Simulation summary

Task: estimate the r2SCAN meta-GGA result for Ti substituting for Al at the Σ5 (210)[001] symmetric tilt grain boundary in L12 Al3Sc (substituting for Al 1.3 Å from the boundary plane, one solute atom per 1.12 nm²) (remark: not checked against measurements).
Answer: E_seg vs. substitutional solute in bulk Al3Sc (E_seg < 0: segregation favored) 0.26 eV